Compound, System, Theory, Remark, Result
"SiOCH model surface of methylated a-SiO2 (2.8 Si-CH3/nm², 1.4 OH/nm²)", "reaction O-H* + Hf(NMe2)4 → O-Hf(NMe2)3* + HNMe2 (Hf(NMe2)4 = tetrakis(dimethylamido)hafnium), 10 Pa gas pressure, 1.45 nm² cell", transition-state theory on optB88-vdW//r²SCAN+rVV10, not checked against measurements; an upper limit; one patch of a glass that a learned potential made; the slab may have a lower form, activation energy from the local Arrhenius slope for gaseous product desorption at 250 °C 0.73 eV; decadic logarithm of the rate constant for release of the gaseous product from the surface in s⁻¹ at 250 °C 10.7
amorphous HfO2 with 6.7 OH per 100 Å² of surface, "reaction O-H* + Hf(MeCp)2Me(OMe) → O-Hf(MeCp)2Me* + MeOH (Hf(MeCp)2Me(OMe) = methoxo(methyl)bis(methylcyclopentadienyl)hafnium), 10 Pa gas pressure, 1.19 nm² cell", transition-state theory on ωB97M-V//r²SCAN+rVV10, not checked against measurements; one patch of a glass that a learned potential made, activation energy from the local Arrhenius slope for gaseous product desorption at 250 °C 0.57 eV; decadic logarithm of the rate constant for release of the gaseous product from the surface in s⁻¹ at 250 °C 10.1
amorphous Si3N4 with 4.3 NH2 and 4.3 NH per nm², "reaction C2H2N3* + H* → triazole at a full inhibitor layer of 1,2,4-triazole (bound by triazole + NH2* → C2H2N3* + NH3; 3.4 per nm²), 1.16 nm² cell", transition-state theory on r²SCAN+rVV10, this method missed its lab check on layers' densities and losses; its edge-sharing tetrahedra may be unusually reactive; one patch of a glass that a learned potential made; the slab has a lower form, "activation energy from the local Arrhenius slope for gaseous product desorption at 250 °C 1.96 eV; lg(A/s⁻¹), desorption of the gaseous product, T = 250 °C 18.0; decadic logarithm of the rate constant for release of the gaseous product from the surface in s⁻¹ at 250 °C -0.8"
H-terminated Si(110) (one H per top-layer Si atom), "reaction Si-H* + SiH3Cl → Si-Cl* + SiH4, 10 Pa gas pressure, 1.25 nm² cell", transition-state theory on HSE06-D3(BJ)//r²SCAN+rVV10, not checked against measurements, activation energy from the local Arrhenius slope for gaseous product desorption at 250 °C 0.07 eV; decadic logarithm of the rate constant for release of the gaseous product from the surface in s⁻¹ at 250 °C 12.0
TiN(111) capped with a complete NH layer in place of the next N layer, "reaction N-H* + SiMe3(NMe2) → N-SiMe3* + HNMe2 (SiMe3(NMe2) = (dimethylamino)trimethylsilane), 10 Pa gas pressure, 0.93 nm² cell", transition-state theory on optB88-vdW//r²SCAN+rVV10, not checked against measurements, activation energy from the local Arrhenius slope for gaseous product desorption at 250 °C 0.43 eV; decadic logarithm of the rate constant for release of the gaseous product from the surface in s⁻¹ at 250 °C 11.7
amorphous Al2O3 with 7.2 OH per 100 Å² of surface, "reaction O-H* + MoO2Cl2 → O-MoO2Cl* + HCl at a full inhibitor layer of pyrrole (bound by pyrrole + OH* → C4H4N* + H2O; 2.7 per nm²), less one molecule per cell,, 10 Pa gas pressure, 1.11 nm² cell", transition-state theory on rev-vdW-DF2//r²SCAN+rVV10, not checked against measurements; one patch of a glass that a learned potential made; the slab has a lower form; with estimated vibrations, activation energy from the local Arrhenius slope for gaseous product desorption at 400 °C 0.35 eV; decadic logarithm of the rate constant for release of the gaseous product from the surface in s⁻¹ at 400 °C 12.4
wurtzite CoO(0001) with 5.7 bridging OH per nm² (a model of cobalt's native oxide), "reaction Ru(tmm)(CO)3 → C7H5O3Ru* + H* (by C-H scission, and then H2O leaves to the gas; Ru(tmm)(CO)3 = tricarbonyl(trimethylenemethane)ruthenium) at a full inhibitor layer of acetylacetone (enol) (bound by Hacac + OH* → C5H7O2* + H2O; 2.8 per nm²), less one molecule per cell,, 1.40 nm² cell, gas at 10 Pa", transition-state theory on rev-vdW-DF2//r²SCAN+rVV10, not checked against measurements; other bonds change too; this method nearly closes the oxide's gap; with estimated vibrations, activation energy from the local Arrhenius slope for gaseous product desorption at 250 °C 0.67 eV; decadic logarithm of the rate constant for release of the gaseous product from the surface in s⁻¹ at 250 °C 10.3
"hydroxylated monoclinic ZrO2(-111), with 4.5 bridging OH per nm²", "reaction OH* + EtOH → OEt* + H2O (EtOH = ethanol), 1.33 nm² cell, gas at 10 Pa", transition-state theory on optB88-vdW//r²SCAN+rVV10, not checked against measurements; an upper limit, activation energy from the local Arrhenius slope for gaseous product desorption at 250 °C 1.13 eV; decadic logarithm of the rate constant for release of the gaseous product from the surface in s⁻¹ at 250 °C 6.1
4H-SiC(0001) slab with every top-layer silicon atom terminated by one OH group, "reaction O-H* + HfCl4 → O-HfCl3* + HCl, 10 Pa gas pressure, 0.98 nm² cell", transition-state theory on rev-vdW-DF2//r²SCAN+rVV10, not checked against measurements; on the hexagonally stacked one of this polytype's two terraces; with estimated vibrations, activation energy from the local Arrhenius slope for gaseous product desorption at 250 °C 0.27 eV; decadic logarithm of the rate constant for release of the gaseous product from the surface in s⁻¹ at 250 °C 12.0
"AlN(0001) fully covered by NH2 and NH3 in a 3:1 ratio, one per top Al site", "reaction N-H* + SiMe2(NMe2)2 → N-SiMe2(NMe2)* + HNMe2 (SiMe2(NMe2)2 = bis(dimethylamino)dimethylsilane), 10 Pa gas pressure, 1.00 nm² cell", transition-state theory on HSE06-D3(BJ)//r²SCAN+rVV10, not checked against measurements; includes a surface proton's move; the polar slab has an unscreened field, activation energy from the local Arrhenius slope for gaseous product desorption at 250 °C 0.38 eV; decadic logarithm of the rate constant for release of the gaseous product from the surface in s⁻¹ at 250 °C 12.2
amorphous Ta2O5 with 4.7 OH per 100 Å² of surface, "reaction O-H* + MoOF4 → O-MoOF3* + HF, 10 Pa gas pressure, 1.27 nm² cell", transition-state theory on r²SCAN+rVV10, not checked against measurements; one patch of a glass that a learned potential made; the slab has a lower form; with estimated vibrations, "activation energy from the local Arrhenius slope for gaseous product desorption at 250 °C 0.67 eV; lg(A/s⁻¹), desorption of the gaseous product, T = 250 °C 17.4; decadic logarithm of the rate constant for release of the gaseous product from the surface in s⁻¹ at 250 °C 10.9"
"Cu2O(100) with a bridging OH density of 5.6 nm⁻², as a model of the native oxide on Cu", "reaction C3H9OSi* + H* → C3H10OSi at a full inhibitor layer of (dimethylamino)trimethylsilane (bound by SiMe3(NMe2) + H* → SiC3H9* + C2H7N; 2.8 per nm²), 1.43 nm² surface unit cell", transition-state theory on r²SCAN+rVV10, this method missed its lab check on layers' densities and losses; with estimated vibrations, "activation energy from the local Arrhenius slope for gaseous product desorption at 250 °C 1.07 eV; lg(A/s⁻¹), desorption of the gaseous product, T = 250 °C 18.2; decadic logarithm of the rate constant for release of the gaseous product from the surface in s⁻¹ at 250 °C 7.9"
bare Cu(111), "reaction C4H10O3P* + H2 → BuPO3H2 + H* at a full inhibitor layer of butylphosphonic acid (bound by BuPO3H2 → PC4H10O3* + ½ H2; 5.4 per nm²), 1.48 nm² cell, gas at 10 Pa", transition-state theory on rev-vdW-DF2//r²SCAN+rVV10, r2SCAN+rVV10 missed its lab check on layers' densities and losses, activation energy from the local Arrhenius slope for gaseous product desorption at 250 °C 1.47 eV; decadic logarithm of the rate constant for release of the gaseous product from the surface in s⁻¹ at 250 °C 7.1
hydroxylated (0001) face of hexagonal La2O3 at an areal OH density of 10.0 nm⁻², "reaction OH* + aniline → NHPh* + H2O, 10 Pa gas pressure, 1.20 nm² cell", transition-state theory on r²SCAN+rVV10, "not checked against measurements; the slab has a lower form; the surface has many forms, and lower ones may exist", "activation energy from the local Arrhenius slope for gaseous product desorption at 250 °C 1.34 eV; lg(A/s⁻¹), desorption of the gaseous product, T = 250 °C 16.8; decadic logarithm of the rate constant for release of the gaseous product from the surface in s⁻¹ at 250 °C 4.0"
amorphous WO3 with 4.1 OH per nm² (a model of tungsten's native oxide), "reaction O-H* + HfCp2Me2 → O-Hf(C5H5)2Me* + CH4 (HfCp2Me2 = bis(cyclopentadienyl)dimethylhafnium), 1.46 nm² cell, gas at 10 Pa", transition-state theory on HSE06-D3(BJ)//r²SCAN+rVV10, not checked against measurements; one patch of a glass that a learned potential made, activation energy from the local Arrhenius slope for gaseous product desorption at 250 °C 0.17 eV; decadic logarithm of the rate constant for release of the gaseous product from the surface in s⁻¹ at 250 °C 11.1
bare Ru(0001), "reaction [C2H3O2]* + Ru(tmm)(CO)3 → [C2H3O2]Ru(tmm)(CO)2* + CO (Ru(tmm)(CO)3 = tricarbonyl(trimethylenemethane)ruthenium) at a full inhibitor layer of acetic acid (bound by AcOH → C2H3O2* + ½ H2; 7.6 per nm²), 1.57 nm² cell, gas at 10 Pa", transition-state theory on r²SCAN+rVV10, not checked against measurements; with estimated vibrations, "activation energy from the local Arrhenius slope for gaseous product desorption at 250 °C 0.17 eV; lg(A/s⁻¹), desorption of the gaseous product, T = 250 °C 14.6; decadic logarithm of the rate constant for release of the gaseous product from the surface in s⁻¹ at 250 °C 13.0"